Relaxed structures from a DFT study of these cases:
- an O vacancy with added NH near the interface of amorphous HfO2 on amorphous In2O3
- an O vacancy near the interface of amorphous HfO2 on amorphous In2O3

They can include metastable forms and reference structures, such as a clean host or a free molecule. Learned potentials proposed many of the starting structures, and made any amorphous part.

A periodic cell (HHf40In52NO157, charge +5, net moment 1 μB), relaxed in r2SCAN:
251
Lattice="11 0 0 0 11 0 0 0 26.2338" pbc="T T T"
O 10.858 9.499 -0.002
Hf 7.704 8.149 0.189
Hf 5.638 5.43 0.314
O 9.512 7.186 0.297
O 5.834 9.484 0.263
O 10.939 4.559 0.449
In 1.839 5.593 0.434
In 9.77 0.221 0.629
O 1.049 0.799 0.56
O 3.914 6.369 0.551
O 7.698 0.916 0.741
O 2.684 3.632 0.975
O 2.687 9.561 1.186
In 0.725 2.82 1.267
In 4.336 8.268 1.291
In 5.73 0.342 1.403
O 3.777 1.248 1.597
O 6.509 7.174 1.614
O 8.634 9.401 1.649
O 9.871 1.983 1.899
In 10.655 8.375 1.863
In 7.897 2.884 2.039
O 1.446 7.141 2.036
O 5.634 4.556 2.097
In 2.115 0.159 2.449
O 6.119 1.985 2.692
In 4.226 3.04 2.684
O 1.06 5.006 2.864
O 0.202 10.189 3.047
O 1.349 2.037 3.222
O 8.214 4.701 3.153
O 4.312 7.495 3.329
In 7.464 9.219 3.311
O 5.608 10.188 3.259
In 6.395 5.995 3.429
In 10.126 5.399 3.54
O 10.024 7.502 3.703
In 2.493 6.455 3.765
In 10.3 1.513 3.924
O 3.559 4.506 4.128
O 8.268 2.034 4.155
O 7.122 7.61 4.473
O 2.675 10.61 4.494
In 6.365 0.962 4.631
In 1.655 3.63 4.59
O 4.381 2.005 4.68
O 10.509 3.544 4.78
In 4.258 9.084 4.772
In 0.795 9.605 4.998
O 7.888 10.419 4.971
O 2.275 8.083 5.188
In 8.193 3.726 5.387
O 6.379 5.035 5.396
O 1.406 5.613 5.52
In 8.918 7.603 5.573
O 10.724 0.521 5.684
O 9.229 5.576 5.669
In 4.816 3.684 5.851
In 3.247 0.872 6.136
O 5.114 10.667 6.153
O 6.737 2.413 6.337
O 1.911 2.605 6.406
O 10.36 8.92 6.453
O 4.624 7.891 6.582
In 8.999 10.615 6.662
In 10.851 4.912 6.786
In 2.696 6.751 6.894
In 6.019 6.331 7.127
O 4.177 5.179 7.223
O 7.573 7.927 7.152
In 0.363 1.659 7.481
O 4.254 2.286 7.545
O 9.828 3.21 7.58
O 1.894 10.916 7.575
In 5.721 9.353 7.779
In 6.077 1.43 8.061
O 1.535 5.012 8.092
O 7.446 10.78 8.201
O 10.169 0.163 8.372
O 1.614 7.718 8.369
In 2.971 3.628 8.5
O 9.855 6.079 8.484
In 0.449 9.398 8.454
O 7.226 5.143 8.584
O 4.704 10.858 9.044
In 8.186 7.301 9.069
O 5.965 7.706 9.08
O 1.517 2.158 9.33
In 9.103 4.152 9.326
In 0.709 6.21 9.52
In 2.67 0.355 9.557
O 9.646 8.847 9.601
O 6.466 2.126 10.034
In 8.774 10.909 9.972
O 4.089 4.208 10.109
In 6.111 4.286 10.143
O 1.399 9.926 10.366
O 10.789 4.542 10.515
O 9.415 1.852 10.666
In 5.376 0.57 10.975
In 0.44 2.639 11.109
In 5.573 7.856 11.101
O 8.001 4.349 11.203
O 3.531 7.311 11.193
O 7.932 7.426 11.212
O 6.504 9.912 11.204
O 3.474 1.105 11.41
O 0.673 7.051 11.389
In 9.886 8.215 11.638
O 5.785 5.737 11.678
In 2.074 8.625 11.841
In 3.722 5.334 11.901
O 2.02 4.126 11.953
O 9.033 10.208 12.003
In 8.489 2.716 12.388
In 0.294 5.33 12.662
In 7.652 5.921 12.722
O 0.85 1.409 12.829
H 5.395 2.95 12.847
O 10.321 3.574 13.001
O 6.241 1.066 13.138
In 2.842 2.322 13.071
O 4.641 3.48 13.139
In 7.369 9.465 13.131
O 5.874 8.09 13.201
O 0.26 9.004 13.185
O 9.59 6.748 13.25
O 3.211 9.074 13.521
In 10.348 10.875 13.482
O 9.11 1.504 13.998
O 7.173 3.42 13.981
N 6.39 0.353 14.145
O 4.095 5.902 14.165
O 1.67 3.701 14.445
O 0.925 6.304 14.453
O 3.521 1.032 14.598
Hf 0.128 2.547 14.706
O 6.969 5.883 14.688
O 8.863 9.282 14.727
Hf 4.483 8.021 14.772
In 2.182 10.381 14.78
Hf 5.481 4.38 14.921
Hf 10.573 7.738 14.911
O 0.442 0.466 15.221
Hf 2.458 5.393 15.508
Hf 8.037 2.405 15.629
O 9.659 3.686 15.643
O 1.114 8.741 15.698
O 6.158 8.337 15.813
O 3.701 3.85 15.98
O 3.813 9.738 16.075
Hf 4.771 0.679 16.183
O 5.989 2.563 16.166
O 9.375 6.567 16.237
O 3.303 7.147 16.259
O 9.071 0.933 16.501
Hf 7.238 6.857 16.494
Hf 8.301 10.074 16.607
O 0.83 2.426 16.691
O 5.749 5.385 16.763
O 6.344 10.737 17.119
O 10.189 9.747 17.244
Hf 9.445 4.787 17.336
O 1.715 5.04 17.33
Hf 2.314 8.547 17.374
Hf 0.08 0.7 17.511
O 8.062 3.302 17.514
O 3.603 1.208 17.599
Hf 2.541 3.111 17.685
O 7.999 8.394 17.728
O 1.629 10.423 17.864
Hf 6.271 4.023 18.096
O 0.725 7.479 18.122
O 7.723 5.672 18.26
O 4.428 3.409 18.563
O 10.63 4.482 18.82
O 8.305 10.561 18.806
Hf 10.096 8.569 18.931
O 1.483 1.649 19.006
Hf 6.486 9.792 19.027
O 10.049 1.585 19.059
O 3.266 9.054 19.168
Hf 2.911 0.158 19.416
Hf 1.243 5.832 19.386
O 5.893 7.915 19.354
O 3.181 6.267 19.549
O 2.134 3.893 19.624
O 4.991 10.921 19.754
O 9.067 7.221 19.95
O 6.135 4.53 20.09
Hf 0.22 2.934 20.161
Hf 7.165 6.472 20.243
O 10.485 9.951 20.275
Hf 8.877 0.644 20.436
Hf 4.091 3.681 20.535
Hf 4.042 7.674 20.509
O 7.182 1.858 20.606
O 0.486 7.488 20.588
O 3.635 1.724 20.827
O 7.097 10.242 21.036
O 0.309 4.938 21.185
O 1.94 10.732 21.206
O 8.438 5.156 21.299
O 9.565 2.513 21.365
Hf 5.611 0.815 21.532
O 5.49 6.692 21.498
Hf 0.855 9.112 21.773
Hf 7.461 3.524 21.865
Hf 9.906 6.538 21.86
O 1.082 2.473 21.994
O 3.193 4.738 21.98
O 7.804 7.6 22.022
O 2.781 8.07 22.026
O 5.369 2.882 22.151
O 9.271 0.143 22.377
O 10.018 8.534 22.651
O 4.251 10.907 22.701
Hf 2.468 1.068 22.82
Hf 8.024 9.57 22.87
Hf 1.323 4.44 23.012
O 6.455 4.808 23.205
O 0.685 6.481 23.181
Hf 10.225 1.777 23.294
Hf 6.461 6.828 23.386
O 6.764 0.359 23.51
O 8.224 2.839 23.56
Hf 4.444 4.396 23.611
O 6.15 8.852 23.647
O 0.796 0.57 23.787
O 2.994 2.816 23.809
O 1.179 9.026 23.842
O 9.257 6.27 23.916
O 10.787 3.639 24.029
O 4.542 6.44 23.95
Hf 2.625 7.312 23.998
O 2.492 5.219 24.519
Hf 5.019 10.319 24.519
Hf 10.468 7.87 24.693
O 8.575 9.016 24.785
O 3.123 0.407 24.862
O 9.345 1.144 25.037
O 3.537 8.889 24.973
Hf 7.408 1.783 25.097
In 9.381 4.697 25.298
O 6.898 6.563 25.401
O 4.982 3.859 25.497
O 5.469 1.12 25.59
O 1.279 7.352 25.624
Hf 1.779 10.063 25.574
In 3.558 2.223 25.859
O 7.776 3.65 26.215

A periodic cell (HHf40In52NO157, charge +6), relaxed in r2SCAN:
251
Lattice="11 0 0 0 11 0 0 0 26.2338" pbc="T T T"
O 10.867 9.518 0.002
Hf 7.702 8.178 0.211
Hf 5.635 5.45 0.315
O 9.509 7.203 0.289
O 5.82 9.495 0.265
O 10.951 4.582 0.444
In 1.832 5.633 0.466
O 3.918 6.4 0.527
In 9.784 0.246 0.642
O 1.047 0.837 0.573
O 7.697 0.928 0.751
O 2.694 3.664 0.988
O 2.715 9.628 1.152
In 4.307 8.283 1.312
In 5.715 0.352 1.405
In 0.734 2.882 1.363
O 3.765 1.268 1.596
O 6.514 7.194 1.62
O 8.649 9.407 1.657
O 9.882 1.998 1.912
In 10.701 8.353 1.863
In 7.898 2.871 2.03
O 1.452 7.15 2.018
O 5.616 4.572 2.089
In 2.113 0.157 2.458
O 6.1 2.002 2.686
In 4.211 3.055 2.682
O 1.002 4.784 2.901
O 0.196 10.18 3.06
O 8.207 4.685 3.162
O 1.337 1.973 3.279
O 4.301 7.46 3.332
In 7.467 9.21 3.308
O 5.604 10.178 3.253
In 6.355 6.013 3.416
In 10.131 5.38 3.55
In 2.423 6.42 3.713
O 10.017 7.48 3.703
In 10.284 1.458 3.937
O 8.253 1.979 4.113
O 3.527 4.498 4.136
O 7.098 7.608 4.485
O 2.675 10.564 4.499
In 6.347 0.938 4.603
In 1.627 3.587 4.621
O 4.352 1.981 4.666
In 4.253 9.045 4.775
O 10.453 3.484 4.857
In 0.794 9.563 4.998
O 7.884 10.397 4.974
O 2.275 8.038 5.184
In 8.169 3.717 5.292
O 6.348 5.021 5.346
O 1.351 5.593 5.502
In 8.906 7.587 5.564
O 10.722 0.481 5.709
O 9.195 5.559 5.687
In 4.792 3.667 5.821
In 3.234 0.841 6.126
O 5.11 10.656 6.147
O 6.723 2.436 6.27
O 1.902 2.568 6.435
O 10.353 8.881 6.459
O 4.624 7.878 6.619
In 9 10.586 6.665
In 10.814 4.85 6.78
In 2.676 6.704 6.869
In 6.032 6.316 7.03
O 4.183 5.16 7.214
O 7.544 7.909 7.152
In 0.358 1.599 7.506
O 4.256 2.256 7.526
O 9.854 3.148 7.641
O 1.885 10.866 7.579
In 5.745 9.349 7.762
In 6.1 1.427 7.973
O 1.526 4.962 8.069
O 7.437 10.786 8.15
O 10.158 0.097 8.415
O 1.62 7.675 8.367
In 2.971 3.588 8.477
O 9.844 6.019 8.523
In 0.431 9.339 8.45
O 7.213 5.244 8.575
O 4.705 10.831 9.047
In 8.171 7.277 9.069
O 6.051 7.844 9.207
O 1.552 2.099 9.344
In 9.137 4.094 9.347
In 0.722 6.162 9.505
In 2.669 0.279 9.551
O 9.639 8.733 9.595
O 6.468 2.228 9.911
In 8.729 10.909 10.001
O 4.081 4.205 10.096
In 6.104 4.337 10.076
O 1.402 9.86 10.379
O 9.438 1.88 10.63
O 10.829 4.508 10.551
In 5.391 0.683 10.862
In 0.478 2.586 11.105
O 8.018 4.362 11.159
O 3.51 7.228 11.214
In 5.525 7.735 11.153
O 6.914 10.438 11.191
O 3.497 1.043 11.431
O 0.748 6.987 11.392
O 7.867 7.574 11.439
In 10.003 8.153 11.609
O 5.802 5.689 11.733
In 3.708 5.26 11.907
In 2.1 8.594 11.861
O 9.296 10.141 11.942
O 2.037 4.026 11.978
In 8.541 2.713 12.344
H 5.424 3.095 12.707
In 0.34 5.277 12.663
In 7.735 5.816 12.744
O 0.859 1.379 12.859
In 7.561 9.306 12.888
O 10.335 3.545 13.039
In 2.858 2.254 13.091
O 4.639 3.458 13.131
O 5.718 8.486 13.103
O 9.653 6.677 13.221
O 6.23 1.102 13.286
O 0.308 8.934 13.251
In 10.369 10.833 13.531
O 3.149 9.023 13.577
O 7.233 3.526 13.896
O 9.059 1.459 13.964
O 4.112 5.914 14.159
N 6.288 0.721 14.378
O 1.714 3.672 14.477
O 0.95 6.262 14.468
O 3.492 0.968 14.63
O 6.911 5.981 14.641
Hf 0.168 2.536 14.723
O 8.845 9.3 14.672
Hf 4.493 8.042 14.782
In 2.136 10.328 14.82
Hf 5.478 4.418 14.886
Hf 10.609 7.696 14.901
O 0.428 0.457 15.254
Hf 2.486 5.392 15.533
Hf 8.062 2.4 15.582
O 9.685 3.664 15.665
O 6.193 8.376 15.773
O 1.105 8.697 15.753
O 5.967 2.367 15.852
O 3.76 3.86 15.985
O 3.8 9.701 16.105
Hf 4.708 0.603 16.248
O 9.346 6.528 16.211
O 3.322 7.144 16.277
O 9.041 0.94 16.496
Hf 7.24 6.876 16.488
Hf 8.28 10.064 16.583
O 0.848 2.41 16.709
O 5.789 5.365 16.742
O 6.33 10.729 17.146
O 10.171 9.759 17.219
Hf 9.413 4.78 17.339
O 1.728 5.033 17.335
O 7.949 3.322 17.445
Hf 2.306 8.511 17.427
Hf 0.068 0.696 17.538
O 3.585 1.228 17.651
Hf 2.533 3.116 17.714
O 8.008 8.392 17.705
O 1.621 10.413 17.875
O 0.687 7.473 18.136
Hf 6.278 4.117 18.199
O 7.728 5.705 18.294
O 4.452 3.431 18.57
O 10.616 4.496 18.81
O 8.322 10.541 18.813
Hf 10.072 8.61 18.935
O 10.019 1.624 19.048
O 1.461 1.652 19.03
Hf 6.484 9.811 19.051
O 3.258 9.082 19.192
O 5.884 7.934 19.343
Hf 1.22 5.847 19.406
Hf 2.895 0.164 19.455
O 3.149 6.326 19.508
O 2.135 3.904 19.63
O 4.986 10.933 19.775
O 9.042 7.292 19.978
O 6.108 4.603 20.149
Hf 0.203 2.95 20.176
Hf 7.159 6.536 20.298
O 10.503 9.993 20.262
Hf 8.864 0.67 20.44
Hf 4.024 7.696 20.52
O 7.171 1.898 20.595
Hf 4.078 3.681 20.557
O 0.473 7.502 20.6
O 3.623 1.736 20.84
O 7.105 10.274 21.043
O 0.306 4.951 21.185
O 1.93 10.753 21.232
O 8.445 5.178 21.29
O 9.557 2.533 21.371
O 5.48 6.767 21.523
Hf 5.615 0.836 21.556
Hf 0.843 9.131 21.783
Hf 7.46 3.555 21.882
Hf 9.901 6.56 21.875
O 1.074 2.49 21.999
O 3.197 4.779 21.969
O 2.765 8.092 22.027
O 7.799 7.62 22.054
O 5.363 2.903 22.16
O 9.275 0.167 22.375
O 10.007 8.563 22.651
O 4.245 10.929 22.705
Hf 2.466 1.094 22.835
Hf 8.022 9.606 22.889
Hf 1.326 4.45 23.027
O 6.447 4.85 23.191
O 0.697 6.505 23.163
Hf 10.216 1.802 23.312
Hf 6.447 6.869 23.42
O 6.756 0.392 23.501
O 8.216 2.857 23.565
Hf 4.438 4.431 23.617
O 6.146 8.891 23.654
O 0.795 0.603 23.818
O 2.978 2.859 23.801
O 1.164 9.058 23.846
O 9.273 6.298 23.919
O 10.771 3.673 24.023
O 4.534 6.472 23.961
Hf 2.618 7.343 24.002
O 2.492 5.245 24.52
Hf 5.01 10.344 24.533
Hf 10.45 7.917 24.701
O 8.567 9.049 24.796
O 3.127 0.459 24.856
O 9.334 1.151 25.039
O 3.514 8.932 24.959
Hf 7.405 1.809 25.112
In 9.387 4.742 25.324
O 6.909 6.58 25.411
O 4.988 3.878 25.488
O 5.469 1.142 25.596
O 1.249 7.343 25.6
Hf 1.768 10.13 25.565
In 3.55 2.26 25.869
O 7.783 3.667 26.216

A periodic cell (HHf40In52NO157, charge +5, net moment 1 μB), relaxed in r2SCAN:
251
Lattice="11 0 0 0 11 0 0 0 26.2338" pbc="T T T"
O 10.949 9.535 0.043
O 7.819 3.873 0.129
O 9.54 7.187 0.146
Hf 5.66 5.433 0.341
O 5.829 9.574 0.291
O 0.075 4.626 0.362
In 1.877 5.744 0.531
O 3.967 6.439 0.528
O 1.108 0.85 0.635
In 9.857 0.278 0.666
O 7.702 1.04 0.871
O 2.741 3.708 1.041
O 2.864 9.643 1.185
In 5.738 0.38 1.42
In 4.419 8.277 1.433
In 0.763 2.965 1.455
O 8.636 9.384 1.494
O 3.828 1.29 1.574
O 6.516 7.284 1.569
In 10.681 8.327 1.852
O 9.921 2.039 1.965
O 5.625 4.604 2.13
O 1.458 7.203 2.066
In 7.932 2.883 2.2
In 2.137 0.156 2.481
In 4.207 3.073 2.726
O 6.093 2.024 2.756
O 0.954 4.701 2.94
O 0.193 10.173 3.053
O 8.211 4.711 3.244
In 7.513 9.172 3.201
O 5.623 10.139 3.22
O 1.38 1.95 3.337
O 4.33 7.395 3.398
In 6.338 6.038 3.463
In 10.153 5.388 3.659
In 2.384 6.405 3.726
O 9.939 7.495 3.681
In 10.317 1.464 3.983
O 8.274 1.97 4.187
O 3.518 4.504 4.177
O 7.075 7.653 4.468
O 2.694 10.539 4.509
In 6.354 0.897 4.634
O 4.339 1.974 4.695
In 1.621 3.581 4.675
In 4.274 9.016 4.806
O 7.929 10.357 4.907
O 10.437 3.461 4.959
In 0.793 9.541 4.988
O 2.273 8.024 5.194
In 8.171 3.715 5.388
O 6.354 5.036 5.418
O 1.302 5.598 5.521
In 8.865 7.605 5.57
O 10.755 0.461 5.731
O 9.204 5.581 5.727
In 4.801 3.659 5.853
In 3.228 0.829 6.149
O 5.125 10.638 6.146
O 6.71 2.408 6.297
O 1.896 2.56 6.485
O 10.357 8.866 6.455
O 4.609 7.869 6.636
In 9.009 10.572 6.638
In 10.796 4.836 6.843
In 2.657 6.697 6.881
O 4.15 5.145 7.239
In 5.992 6.293 7.159
O 7.549 7.886 7.177
O 4.248 2.252 7.546
In 0.357 1.593 7.551
O 1.904 10.872 7.627
O 9.836 3.13 7.703
In 5.742 9.325 7.794
In 6.077 1.396 8.005
O 1.521 4.96 8.098
O 7.442 10.757 8.11
O 10.148 0.083 8.412
O 1.609 7.668 8.387
In 2.962 3.577 8.51
In 0.451 9.351 8.47
O 7.229 5.146 8.641
O 9.84 5.992 8.566
In 8.182 7.238 9.09
O 5.979 7.667 9.111
O 4.724 10.83 9.055
O 1.544 2.093 9.396
In 9.105 4.061 9.417
In 0.718 6.158 9.538
In 2.707 0.294 9.608
O 9.652 8.735 9.6
O 6.499 2.152 9.921
In 8.696 10.844 9.97
O 4.081 4.201 10.118
In 6.105 4.251 10.161
O 1.418 9.868 10.409
O 10.823 4.494 10.574
O 9.407 1.812 10.7
O 6.756 9.996 10.944
In 5.48 0.602 10.952
In 0.43 2.567 11.142
In 5.567 7.772 11.095
O 3.535 7.276 11.241
O 7.991 4.284 11.265
O 0.739 6.986 11.424
O 7.911 7.466 11.353
O 3.553 1.018 11.471
In 9.973 8.151 11.617
O 5.801 5.697 11.733
In 3.729 5.293 11.918
In 2.103 8.6 11.9
O 2.063 4.052 11.997
O 9.21 10.162 11.959
In 8.461 2.627 12.439
In 0.335 5.26 12.684
O 6.525 1.3 12.833
In 7.703 5.822 12.769
O 0.901 1.375 12.884
In 7.482 9.342 12.877
H 5.416 2.767 13.023
O 10.314 3.531 13.029
In 2.886 2.289 13.09
O 5.761 8.281 13.129
O 4.708 3.408 13.219
O 0.294 8.948 13.218
O 9.63 6.673 13.251
In 10.398 10.855 13.489
N 6.673 0.253 13.632
O 3.171 9.05 13.643
O 9.182 1.505 14.076
O 7.26 3.606 14.116
O 4.087 5.914 14.173
O 1.665 3.708 14.485
O 0.941 6.292 14.474
O 3.587 1.037 14.678
Hf 0.12 2.54 14.735
O 6.861 6.097 14.677
O 8.896 9.241 14.667
Hf 4.549 8.062 14.778
O 6.774 0.558 14.944
Hf 5.48 4.446 14.936
Hf 10.584 7.718 14.875
In 2.202 10.41 14.879
O 0.428 0.443 15.276
Hf 2.466 5.399 15.525
Hf 7.996 2.405 15.674
O 9.686 3.685 15.704
O 6.266 8.53 15.828
O 1.052 8.764 15.757
O 3.697 3.865 16
O 3.876 9.77 16.158
Hf 4.822 0.713 16.254
O 5.97 2.691 16.291
O 9.322 6.627 16.269
O 3.324 7.181 16.262
Hf 8.198 10.091 16.402
Hf 7.232 6.929 16.506
O 9.013 0.922 16.601
O 0.829 2.405 16.726
O 5.74 5.483 16.762
Hf 9.437 4.806 17.349
O 1.719 5.041 17.363
Hf 2.293 8.535 17.372
O 9.998 9.825 17.379
O 6.439 10.865 17.36
Hf 0.035 0.689 17.543
O 8.062 3.342 17.557
O 3.649 1.214 17.704
Hf 2.525 3.1 17.698
O 7.937 8.583 17.823
O 1.616 10.424 17.841
Hf 6.237 4.072 18.064
O 0.713 7.442 18.113
O 7.705 5.727 18.256
O 4.381 3.535 18.558
O 10.602 4.475 18.857
O 1.407 1.608 19.043
Hf 10.115 8.51 18.954
Hf 6.383 9.629 18.95
O 9.969 1.553 19.1
O 3.14 8.971 19.226
O 5.787 7.762 19.273
Hf 2.849 0.139 19.444
Hf 1.234 5.802 19.396
O 2.066 3.849 19.643
O 3.209 6.106 19.649
O 4.944 10.656 19.946
O 9.099 7.142 19.967
O 6.169 4.499 20.101
Hf 0.186 2.935 20.204
Hf 7.17 6.448 20.248
O 10.505 9.959 20.207
O 7.721 10.05 20.277
Hf 8.918 0.667 20.546
Hf 4.029 3.774 20.527
Hf 4.034 7.594 20.52
O 0.527 7.467 20.574
O 7.128 1.724 20.654
O 3.62 1.763 20.678
O 0.302 4.947 21.221
O 1.883 10.797 21.251
O 9.482 2.575 21.402
O 8.355 5.197 21.428
Hf 5.416 0.887 21.507
O 5.507 6.658 21.546
Hf 0.91 9.101 21.753
Hf 7.397 3.475 21.851
Hf 9.937 6.51 21.879
O 3.14 4.75 22.044
O 7.691 7.737 21.96
O 2.807 8.043 22.039
O 1.01 2.507 22.057
O 5.267 2.928 22.116
O 9.298 0.155 22.433
O 10.077 8.529 22.577
O 4.099 0.005 22.752
Hf 8.123 9.5 22.919
O 6.561 10.851 22.907
Hf 2.33 1.088 22.952
Hf 1.271 4.462 23.113
O 6.476 4.694 23.3
O 0.646 6.497 23.262
Hf 10.114 1.87 23.412
Hf 6.619 6.697 23.414
O 7.963 2.497 23.48
Hf 4.417 4.391 23.657
O 9.108 6.439 23.833
O 1.237 9.136 23.795
O 2.903 2.857 23.88
O 0.693 0.695 23.95
O 10.554 3.813 23.966
O 4.658 6.413 24.003
Hf 2.715 7.333 24.02
O 6.498 8.662 24.194
Hf 5.094 10.31 24.445
O 2.523 5.267 24.558
Hf 10.552 7.994 24.672
O 8.841 9.251 24.783
O 3.151 0.433 24.941
O 3.637 8.921 24.875
O 9.319 1.393 25.21
O 5.654 1.079 25.37
Hf 7.412 2.143 25.374
O 5.051 3.785 25.531
In 9.393 5.098 25.503
O 7.044 6.425 25.461
O 1.398 7.514 25.605
Hf 1.873 10.034 25.672
In 3.493 2.25 25.916
Hf 7.568 8.283 26.195

A periodic cell (HHf40In52NO157, charge +6), relaxed in r2SCAN:
251
Lattice="11 0 0 0 11 0 0 0 26.2338" pbc="T T T"
O 10.948 9.536 0.047
O 7.817 3.865 0.126
O 9.539 7.184 0.151
Hf 5.64 5.434 0.328
O 5.827 9.577 0.291
O 0.07 4.624 0.359
O 3.951 6.445 0.53
O 1.111 0.855 0.631
In 1.866 5.743 0.55
In 9.852 0.275 0.669
O 7.701 1.036 0.871
O 2.738 3.711 1.043
O 2.859 9.65 1.188
In 5.736 0.385 1.415
In 0.761 2.964 1.448
In 4.411 8.284 1.425
O 8.637 9.385 1.496
O 3.829 1.295 1.574
O 6.508 7.296 1.569
In 10.682 8.339 1.855
O 9.92 2.042 1.958
O 5.625 4.612 2.118
O 1.456 7.218 2.073
In 7.934 2.89 2.19
In 2.139 0.167 2.479
O 6.096 2.035 2.748
In 4.211 3.083 2.717
O 0.96 4.713 2.93
O 0.188 10.193 3.055
O 8.218 4.721 3.235
In 7.506 9.183 3.197
O 5.622 10.154 3.223
O 1.38 1.959 3.334
In 6.342 6.051 3.443
O 4.332 7.407 3.396
In 10.159 5.402 3.644
In 2.392 6.419 3.725
O 9.95 7.507 3.685
In 10.32 1.469 3.973
O 8.279 1.978 4.181
O 3.524 4.514 4.171
O 7.075 7.66 4.463
O 2.696 10.552 4.506
In 6.359 0.91 4.622
O 4.346 1.984 4.689
In 1.627 3.592 4.662
In 4.276 9.032 4.795
O 7.928 10.364 4.907
O 10.443 3.475 4.956
In 0.798 9.553 4.981
O 2.28 8.041 5.195
In 8.178 3.733 5.365
O 6.357 5.047 5.395
O 1.316 5.61 5.516
In 8.87 7.624 5.556
O 10.757 0.478 5.728
O 9.204 5.599 5.725
In 4.806 3.672 5.837
In 3.236 0.841 6.138
O 5.129 10.655 6.14
O 6.72 2.436 6.289
O 1.913 2.578 6.48
O 10.357 8.884 6.454
O 4.619 7.881 6.636
In 9.012 10.597 6.628
In 10.804 4.853 6.823
In 2.668 6.711 6.873
In 6.008 6.311 7.11
O 4.166 5.158 7.235
O 7.541 7.908 7.162
In 0.36 1.614 7.53
O 4.263 2.259 7.546
O 1.898 10.881 7.61
O 9.848 3.153 7.702
In 5.753 9.345 7.77
In 6.098 1.424 7.989
O 1.525 4.971 8.091
O 7.446 10.787 8.104
O 10.156 0.108 8.409
O 1.627 7.687 8.382
In 0.449 9.36 8.441
In 2.973 3.593 8.485
O 7.235 5.194 8.626
O 9.849 6.02 8.566
O 4.706 10.828 9.039
In 8.189 7.277 9.068
O 6.014 7.742 9.146
O 1.555 2.109 9.377
In 9.124 4.101 9.4
In 0.734 6.176 9.524
In 2.684 0.294 9.582
O 9.659 8.751 9.583
O 6.493 2.186 9.94
In 8.719 10.894 9.966
O 4.083 4.216 10.11
In 6.107 4.294 10.124
O 1.407 9.873 10.406
O 10.83 4.52 10.583
O 9.429 1.861 10.698
In 5.438 0.619 10.883
O 6.85 10.167 10.973
In 0.473 2.595 11.122
In 5.54 7.763 11.107
O 8.005 4.338 11.246
O 3.528 7.269 11.268
O 0.778 7.002 11.411
O 7.917 7.546 11.371
O 3.53 1.023 11.461
In 10.038 8.182 11.585
O 5.81 5.713 11.729
In 3.725 5.281 11.917
In 2.122 8.631 11.902
O 9.28 10.175 11.941
O 2.054 4.041 12.008
In 8.544 2.71 12.427
In 0.356 5.288 12.667
In 7.727 5.881 12.724
H 5.413 3.024 12.845
In 7.561 9.299 12.807
O 0.887 1.402 12.888
O 5.981 1.051 13.137
In 2.883 2.264 13.105
O 10.334 3.576 13.072
O 5.773 8.353 13.122
O 4.633 3.499 13.157
O 9.661 6.7 13.216
O 0.33 8.956 13.232
In 10.42 10.86 13.496
O 3.183 9.076 13.646
N 6.678 0.227 13.695
O 9.134 1.48 14.039
O 7.141 3.337 14.016
O 4.133 5.939 14.208
O 1.691 3.686 14.51
O 0.969 6.281 14.473
O 3.57 1.036 14.715
Hf 0.138 2.55 14.741
O 6.981 5.912 14.673
O 8.906 9.218 14.653
Hf 4.53 8.062 14.788
Hf 5.475 4.389 14.935
Hf 10.606 7.705 14.871
In 2.196 10.395 14.914
O 6.74 0.332 14.97
O 0.426 0.454 15.285
Hf 2.492 5.396 15.54
Hf 8.027 2.396 15.695
O 9.647 3.68 15.684
O 6.278 8.44 15.79
O 1.05 8.758 15.776
O 3.724 3.849 15.985
O 3.886 9.762 16.176
Hf 4.789 0.717 16.313
O 5.989 2.637 16.299
O 9.353 6.605 16.265
O 3.317 7.187 16.278
Hf 8.201 10.017 16.409
Hf 7.256 6.868 16.487
O 8.971 0.876 16.566
O 0.783 2.42 16.747
O 5.753 5.448 16.744
O 6.42 10.81 17.338
Hf 9.443 4.794 17.363
O 1.734 5.032 17.366
Hf 2.284 8.521 17.407
O 9.989 9.813 17.402
Hf 0.03 0.675 17.556
O 8.07 3.324 17.572
O 3.621 1.216 17.737
Hf 2.497 3.094 17.727
O 7.922 8.526 17.812
O 1.617 10.42 17.844
Hf 6.238 4.053 18.075
O 0.708 7.43 18.129
O 7.713 5.707 18.251
O 4.37 3.536 18.551
O 10.608 4.468 18.862
O 1.393 1.6 19.047
Hf 10.112 8.496 18.982
Hf 6.369 9.604 18.953
O 9.955 1.541 19.093
O 5.776 7.745 19.292
O 3.128 8.962 19.254
Hf 1.23 5.796 19.421
Hf 2.836 0.124 19.477
O 2.059 3.839 19.654
O 3.204 6.098 19.654
O 4.944 10.65 19.942
O 9.098 7.121 19.976
O 6.167 4.489 20.096
Hf 0.175 2.925 20.221
O 7.745 10.027 20.233
O 10.52 9.951 20.218
Hf 7.167 6.439 20.259
Hf 8.909 0.654 20.546
Hf 4.029 3.768 20.533
Hf 4.032 7.573 20.546
O 0.523 7.456 20.588
O 7.123 1.708 20.652
O 3.613 1.755 20.677
O 0.297 4.935 21.228
O 1.877 10.789 21.268
O 9.475 2.566 21.4
O 8.346 5.185 21.438
Hf 5.411 0.878 21.512
O 5.505 6.63 21.561
Hf 0.909 9.088 21.772
Hf 7.393 3.46 21.86
Hf 9.931 6.496 21.897
O 3.137 4.74 22.044
O 7.683 7.731 21.959
O 1.003 2.494 22.063
O 5.263 2.92 22.113
O 2.803 8.026 22.057
O 9.293 0.142 22.431
O 10.074 8.517 22.585
O 4.094 10.995 22.752
Hf 8.125 9.487 22.932
O 6.557 10.828 22.891
Hf 2.328 1.082 22.965
Hf 1.267 4.453 23.128
O 6.478 4.675 23.312
O 0.632 6.483 23.276
Hf 10.111 1.857 23.416
Hf 6.633 6.679 23.426
O 7.959 2.471 23.475
Hf 4.415 4.385 23.661
O 9.085 6.433 23.837
O 1.236 9.126 23.807
O 2.892 2.856 23.883
O 0.691 0.682 23.96
O 10.543 3.804 23.964
O 4.669 6.399 24.028
Hf 2.718 7.325 24.044
O 6.502 8.65 24.202
Hf 5.096 10.3 24.447
O 2.524 5.261 24.561
Hf 10.55 7.989 24.685
O 8.843 9.251 24.792
O 3.154 0.433 24.941
O 3.638 8.917 24.888
O 9.319 1.386 25.211
O 5.658 1.07 25.36
Hf 7.412 2.135 25.374
O 5.042 3.776 25.533
In 9.383 5.095 25.51
O 7.048 6.416 25.473
O 1.392 7.504 25.615
Hf 1.87 10.041 25.675
In 3.482 2.249 25.919
Hf 7.565 8.281 26.202
